Zr$_{11}$VO$_{24}$ (zirconium vanadium oxide) [P1, triclinic] / r2SCAN+U / Zr 4d orbital occupancy per atom 1.7 / normalized first moment of the occupied Zr 4d projected density of states about the VBM -4.29 eV / V 3d orbital occupancy per atom 2.9 / normalized first moment of the occupied V 3d projected density of states about the VBM -3.23 eV / O 2p orbital occupancy per atom 4.9 / normalized first moment of the occupied O 2p projected density of states about the VBM -3.32 eV
Ag$_3$AuI$_8$ (silver gold iodide) [C2/m, monoclinic] / r2SCAN+rVV10 / Ag 4d orbital occupancy per atom 9.8 / centre of gravity of the occupied Ag 4d states with respect to the Fermi energy -3.70 eV / Au 5d orbital occupancy per atom 9.4 / centre of gravity of the occupied Au 5d states with respect to the Fermi energy -4.58 eV / I 5p orbital occupancy per atom 5.3 / centre of gravity of the occupied I 5p states with respect to the Fermi energy -2.41 eV
U-Cu-Ga compound UCuGa [P6$_3$/mmc, hexagonal] / r2SCAN / Ga 4s orbital occupancy per atom 1.0 / centre of gravity of the occupied Ga 4s states with respect to the Fermi energy -6.58 eV / Ga 4p orbital occupancy per atom 2.0 / centre of gravity of the occupied Ga 4p states with respect to the Fermi energy -2.54 eV
Ba-Zn-In-Sn compound Ba$_2$Zn$_4$In$_3$Sn [P-4m2, tetragonal] / r2SCAN / In 5p orbital occupancy per atom 3.1 / centre of gravity of the occupied In 5p states with respect to the Fermi energy -2.12 eV / Sn 5s orbital occupancy per atom 1.6 / centre of gravity of the occupied Sn 5s states with respect to the Fermi energy -7.13 eV / Sn 5p orbital occupancy per atom 3.4 / centre of gravity of the occupied Sn 5p states with respect to the Fermi energy -2.60 eV
CoSbAsO$_6$ [P-31c, trigonal] / r2SCAN+U / Co 3d orbital occupancy per atom 7.1 / normalized first moment of the occupied Co 3d projected density of states about the VBM -2.22 eV / Sb 5s orbital occupancy per atom 0.7 / normalized first moment of the occupied Sb 5s projected density of states about the VBM -8.38 eV / Sb 5p orbital occupancy per atom 1.1 / normalized first moment of the occupied Sb 5p projected density of states about the VBM -5.00 eV
Tl$_2$SeBr$_4$Cl$_2$ [I4/mmm, tetragonal] / r2SCAN+rVV10 / Cl 3p orbital occupancy per atom 5.4 / normalized first moment of the occupied Cl 3p projected density of states about the VBM -1.86 eV
Sr$_2$Au$_7$Sb (strontium gold antimonide) [P-4m2, tetragonal] / r2SCAN / Au 5d orbital occupancy per atom 9.8 / centre of gravity of the occupied Au 5d states with respect to the Fermi energy -4.43 eV / Sb 5s orbital occupancy per atom 1.8 / centre of gravity of the occupied Sb 5s states with respect to the Fermi energy -9.45 eV / Sb 5p orbital occupancy per atom 3.8 / centre of gravity of the occupied Sb 5p states with respect to the Fermi energy -3.47 eV
La3SeS2 [P-3m1] / r2SCAN+rVV10 / La 5d orbital occupancy per atom 2.1 / La 4f orbital occupancy per atom 0.2 / centre of gravity of the occupied La 4f states with respect to the Fermi energy -2.37 eV / Se 4p orbital occupancy per atom 4.4 / centre of gravity of the occupied Se 4p states with respect to the Fermi energy -4.36 eV / S 3p orbital occupancy per atom 4.5